methylated amorphous SiO2 with 2.8 Si-CH3/nm² and 1.4 OH/nm² (model of SiOCH), reaction C-H* + RuO4 → C-(RuO4·H)* at a full inhibitor layer of (dimethylamino)dimethyl(octyl)silane (bound by SiMe2(nOct)(NMe2) + H* → SiC10H23* + C2H7N; 0.7 per nm²), A = 1.45 nm², P = 10 Pa; transition-state theory on HSE06-D3(BJ)//r2SCAN+rVV10 (remark: not checked against measurements; an unconfirmed saddle; one patch of a glass that a learned potential made; the slab may have a lower form; with estimated vibrations); decadic logarithm of the rate coefficient in s⁻¹ for reaction out of the adsorbed state at 250 °C 1.8
amorphous Al2O3 film surface with an areal OH density of 7.2/nm², reaction O-[C4H12NSi]* + WCl5 → O-WCl4* + [C4H12NSi]Cl at a full inhibitor layer of bis(dimethylamino)dimethylsilane (bound by SiMe2(NMe2)2 + H* → SiC4H12N* + C2H7N; 1.8 per nm²), less one molecule per cell,, A = 1.11 nm², P = 10 Pa; transition-state theory on HSE06-D3(BJ)//r2SCAN+rVV10 (remark: not checked against measurements; an unconfirmed saddle; one patch of a glass that a learned potential made; other bonds change too; the slab has a lower form; with estimated vibrations); decadic logarithm of the rate coefficient in s⁻¹ for reaction out of the adsorbed state at 400 °C 5.3
amorphous Si3N4 with 4.3 NH2 and 4.3 NH per 100 Å² of surface, reaction [C5H9O2]* + MoO2Cl2 → Cl* + [C5H9O2]MoO2Cl at a full inhibitor layer of pivalic acid (bound by tBuCOOH + NH2* → C5H9O2* + NH3; 3.4 per nm²), less one molecule per cell,, A = 1.16 nm², P = 10 Pa; transition-state theory on HSE06-D3(BJ)//r2SCAN+rVV10 (remark: not checked against measurements; from a constrained structure, not a true saddle; its edge-sharing tetrahedra may be unusually reactive; one patch of a glass that a learned potential made; the slab has a lower form; with estimated vibrations); decadic logarithm of the rate coefficient in s⁻¹ for reaction out of the adsorbed state at 400 °C 1.9
clean Ru(0001) surface, reaction [C2H3O2]* + Hf(MeCp)2Me(OMe) → Me* + [C2H3O2]Hf(MeCp)2(OMe)* (Hf(MeCp)2Me(OMe) = methoxo(methyl)bis(methylcyclopentadienyl)hafnium) at a full inhibitor layer of acetic acid (bound by AcOH → C2H3O2* + ½ H2; 7.6 per nm²), A = 1.57 nm², P = 10 Pa; transition-state theory on optB88-vdW//r2SCAN+rVV10 (remark: not checked against measurements; from a constrained structure, not a true saddle; with estimated vibrations); decadic logarithm of the rate coefficient in s⁻¹ for reaction out of the adsorbed state at 250 °C -33.3
bare TiN(100), reaction [C4H7O]* + HfCl4 → Cl* + [C4H7O]HfCl3* at a full inhibitor layer of butanal (bound by butanal → C4H7O* + ½ H2; 5.6 per nm²), less one molecule per cell,, 1.78 nm² cell, gas at 10 Pa; transition-state theory on rev-vdW-DF2//r2SCAN+rVV10 (remark: not checked against measurements; from a constrained structure, not a true saddle; the rate leaves out the wait in a deeper state, so may be far too fast; the top may be a constrained point on the way into the layer; with estimated vibrations); decadic logarithm of the rate coefficient in s⁻¹ for reaction out of the adsorbed state at 250 °C 9.8
amorphous HfO2 film surface with an areal OH density of 6.7/nm², reaction Ru(C6H6)(chd) → Ru(C6H6)* + chd (Ru(C6H6)(chd) = (benzene)(1,3-cyclohexadiene)ruthenium), A = 1.19 nm², P = 10 Pa; transition-state theory on HSE06-D3(BJ)//r2SCAN+rVV10 (remark: r2SCAN+rVV10 missed its lab check on sticking probabilities; a higher saddle may lie on the way; a lower path may exist; a structure isn't fully relaxed; crowded by its periodic images; one patch of a glass that a learned potential made; the saddle covers only part of the step; the saddle may be that of another motion; with estimated vibrations); decadic logarithm of the rate coefficient in s⁻¹ for reaction out of the adsorbed state at 250 °C -15.9
bare W(110), reaction HfCl4 → HfCl4* (between the inhibitors) at a full inhibitor layer of diethyl disulfide (bound by Et2S2 → 2 C2H5S*; 2.7 per nm²), less one molecule per cell,, 1.48 nm² cell, gas at 10 Pa; transition-state theory on rev-vdW-DF2//r2SCAN+rVV10 (remark: not checked against measurements; from a constrained structure, not a true saddle; the inhibitors move aside, over an unknown barrier; the top may be a constrained point on the way into the layer; with estimated vibrations); decadic logarithm of the rate coefficient in s⁻¹ for reaction out of the adsorbed state at 250 °C 11.4
clean Cu(111) surface, reaction [C6H13S]* + Hf(NMe2)4 → NMe2* + [C6H13S]Hf(NMe2)3 (Hf(NMe2)4 = tetrakis(dimethylamido)hafnium) at a full inhibitor layer of hexanethiol (bound by HexSH → C6H13S* + ½ H2; 6.1 per nm²), less one molecule per cell,, A = 1.48 nm², P = 10 Pa; transition-state theory on rev-vdW-DF2//r2SCAN+rVV10 (remark: not checked against measurements; from a constrained structure, not a true saddle; with estimated vibrations); decadic logarithm of the rate coefficient in s⁻¹ for reaction out of the adsorbed state at 250 °C -48.2